At the PBE level, TiHfCN [R3m] (+1% uniaxial strain along [11-20], other dimensions held) shows a near-Fermi-level density of states (DOS, window half-width ≈ 0.2 eV) of 0.315 states/eV per atom, an average Fermi velocity of 6.351 10⁵ m/s, an energy relative to the unstrained structure of 1.618 meV/atom and a uniaxial normal stress (compression negative) of 4.795 GPa.
According to r2SCAN+rVV10, ZrLi [P4/nmm] has a near-Fermi-level density of states (DOS, window half-width ≈ 0.2 eV) of 0.601 states/eV per atom and an average Fermi velocity of 2.981 10⁵ m/s.
At the PBEsol level, HfZrN$_2$ [P4/mmm] shows a near-Fermi-level density of states (DOS, window half-width ≈ 0.2 eV) of 0.308 states/eV per atom and an average Fermi velocity of 10.13 10⁵ m/s.
According to r2SCAN, β-NiAs$_2$ has a near-Fermi-level density of states (DOS, window half-width ≈ 0.2 eV) of 0.363 states/eV per atom.
According to revPBE, Fe$_3$CoPtNi [P4mm] (-0.5% biaxial strain in the (001) plane) has a near-Fermi-level density of states (DOS, window half-width ≈ 0.2 eV) of 0.888 states/eV per atom, a spin polarisation in the vicinity of the Fermi level of -64.33 % and a largest local magnetic moment (spin contribution) of 2.788 μ_B.
At the PBEsol level, SiPd [P63/mmc] shows a near-Fermi-level density of states (DOS, window half-width ≈ 0.2 eV) of 0.463 states/eV per atom, a shear modulus (VRH average) of 32.54 GPa, an isotropic Young's modulus in the Voigt–Reuss–Hill (VRH) scheme of 91.64 GPa, a single-crystal elastic constant C11 of 180.5 GPa, a single-crystal elastic constant C12 of 164.2 GPa and a single-crystal elastic constant C13 of 137.9 GPa.
According to AM05, Ta2N [P-31m] (+2.4% uniaxial strain along [0001]) has a near-Fermi-level density of states (DOS, window half-width ≈ 0.2 eV) of 0.369 states/eV per atom.
In experiments on unstrained CaFe2As2 (I4/mmm), the ordered moment is 0.8 μB (for Fe). At the SCAN level, CaFe$_2$As$_2$ [I4/mmm] (on the lattice of BaFe2As2) shows a near-Fermi-level density of states (DOS, window half-width ≈ 0.2 eV) of 0.535 states/eV per atom, a spin polarisation in the vicinity of the Fermi level of -20.69 % and a largest local magnetic moment (spin contribution) of 3.003 μ_B.